Compound, Space group, Theory, Result
HfPd₆Zr₅, "C2/m, monoclinic", r2SCAN, net moment 0.04 μB per atom
Cl₆PbRb₂, "Fm3̄m, cubic", r2SCAN+rVV10, bulk modulus 18 GPa